crystal  system  functional  remark  quadrupole coupling C_Q of ¹¹⁵In [MHz]  field-gradient asymmetry η
amorphous InGaZnO4 (cooled at 3 K/ps)  In atom (bonded to 6 O at 2.09 to 2.29 Å) (the higher in coupling of 2 such), defect-free, quenched sample 8  r2SCAN meta-GGA  such values missed their lab check, which had only other elements; a learned potential made the glass  121  0.77